DFT results

calcite-type ScBO3 [R-3c] by NEVPT2 => Cr³⁺ ⁴T2 band energy 1.928 eV, position of the Cr³⁺ ⁴T_1(⁴F) absorption band 2.93 eV
Sc3GaO6 [R-3] by NEVPT2 => Cr³⁺ ⁴T2 band energy 2.199 eV, position of the Cr³⁺ ⁴T_1(⁴F) absorption band 3.23 eV
delafossite ScAgO2 by NEVPT2 => Cr³⁺ ⁴T2 band energy 2.095 eV, position of the Cr³⁺ ⁴T_1(⁴F) absorption band 3.11 eV
CaSc2O4 [Pnma] by NEVPT2 => Cr³⁺ ⁴T2 band energy 2.023 eV, position of the Cr³⁺ ⁴T_1(⁴F) absorption band 3.03 eV
AlGa2InO6 [Pna2_1] by NEVPT2 => Cr³⁺ ⁴T2 band energy 1.927 eV, position of the Cr³⁺ ⁴T_1(⁴F) absorption band 2.97 eV
O3-ScNaO2 by NEVPT2 => Cr³⁺ ⁴T2 band energy 2.005 eV, position of the Cr³⁺ ⁴T_1(⁴F) absorption band 3.01 eV